Computed values

Within LDA (VWN), a slab model of the (001) surface of CaBi₂ (about 9 Å thick, with Sr for the outermost Ca) (remark: doubtful) is found to have a density of states within about 0.2 eV of the Fermi level of 0.450 states/eV per atom.
Within r2SCAN, the point defect Mgᵢ× in orthorhombic MgSe₂O₅ (magnesium diselenite) (space group Pbcn) (32-atom cell) is found to have a computed widest gap near the Fermi level of 3.020 eV and a computed gap between filled and empty levels of 3.020 eV.
The point defect Sb_Te (site 3 of 4) in trigonal ordered W₀.₅Mo₀.₅Te₂ (space group P3̄m1) (1 in 24) was studied in r2SCAN (remark: doubtful: it includes the strain energy of another functional's geometry), where its substitution energy equals 1.2 eV.
The point defect Co_Cu (site 1 of 3) in monoclinic ordered Zr₀.₅Ti₀.₅Cu (space group Cm) (1 in 12) was studied in PBEsol, where its density of states within about 0.4 eV of the Fermi level equals 1.041 states/eV per atom.